Computed values

- Li2InPb (Fm-3m): GGA-PBEsol (remark: doubtful) avg. Fermi velocity v_F 11.60 10⁵ m/s
- P2TeSe (No. 166): r²SCAN (remark: doubtful) avg. Fermi velocity v_F 13.33 10⁵ m/s
- TlInNP (No. 160): r2SCAN+SOC (remark: doubtful) avg. Fermi velocity v_F 3.350 10⁵ m/s
- Zr3Al (Pm-3m): GGA-PBEsol (remark: doubtful) avg. Fermi velocity v_F 3.212 10⁵ m/s
- Nb2RuPt (No. 123): rev-vdW-DF2 avg. Fermi velocity v_F 4.453 10⁵ m/s
- WMoNi2 (No. 25), biaxially strained by +0.8% in the (100) plane: LAK (remark: doubtful) avg. Fermi velocity v_F 3.412 10⁵ m/s
- L12 Au3Cu, biaxially strained by +0.5% in the (001) plane: GGA-PBEsol avg. Fermi velocity v_F 8.852 10⁵ m/s
- InNi3 (No. 139): GGA-PBE avg. Fermi velocity v_F 2.372 10⁵ m/s
- alpha-ditantalum carbide (No. 164), biaxially strained by -2.4% in the (0001) plane: DFT-LDA (remark: doubtful) avg. Fermi velocity v_F 3.474 10⁵ m/s
- HfN (hafnium(III) nitride) (No. 194): GGA-PBE (remark: doubtful) avg. Fermi velocity v_F 5.035 10⁵ m/s
- PdTeSe (No. 156), biaxially strained by -1.5% in the (0001) plane: PBE+D2 (remark: doubtful) avg. Fermi velocity v_F 5.997 10⁵ m/s
- L12 Fe3Ni, biaxially strained by -3.6% in the (111) plane: GGA-PBE (remark: doubtful) avg. Fermi velocity v_F 2.487 10⁵ m/s